First-principles data

reaction Ru(dmpd)2* → Ru(dmpd)* + dmpd* on Ru(0001) precovered with 0.6 dmpd per nm², 1.59 nm² cell, dmpd: 2,4-dimethylpentadienyl by optB88-vdW//rev-vdW-DF2 (remark: the same calculation in rev-vdW-DF2 missed its lab check on clean surfaces' barriers; the path may rise further; any barrier to entering the layer is left out; only an estimate, as no saddle converged) → apparent activation energy relative to the gas-phase reactant -0.20 eV
the reaction MoCl4* → MoCl3* + Cl* on Mo(321) precovered with 7.2 CH3 per nm², 1.11 nm² cell by rev-vdW-DF2 (remark: this method missed its lab check on clean surfaces' barriers; the saddle has no imaginary mode on a rigid slab; the layer rearranges into a higher form than its reference, and a lower one may exist; the search may have missed a lower arrangement of the layer) → apparent activation energy relative to the gas-phase reactant -2.82 eV, change in transition-state energy from the clean surface, with both energies relative to the gas 3.09 eV
reaction Rh(hfac)(CO)2* → Rh(CO)2* + hfac* on Rh(111) precovered with 7.6 O per nm², 1.57 nm² cell, hfac: hexafluoroacetylacetonate by optB88-vdW//rev-vdW-DF2 (remark: the same calculation in rev-vdW-DF2 missed its lab check on clean surfaces' barriers; the layer has a lower arrangement that the search missed; the barrier may be too high, as the path starts above the reactants' lowest state; the layer rearranges into a higher form than its reference, and a lower one may exist; the search may have missed a lower arrangement of the layer) → apparent activation energy relative to the gas-phase reactant 0.57 eV, change in transition-state energy from the clean surface, with both energies relative to the gas 3.08 eV
reaction Ir(MeCp)(chd)* → Ir(cyclo[C(CH2)CHCHCHCH])(chd)* + H* on Ir(211) precovered with 5.5 H per nm², 1.82 nm² cell, chd: 1,3-cyclohexadiene by RPBE//rev-vdW-DF2 → apparent activation energy relative to the gas-phase reactant 0.36 eV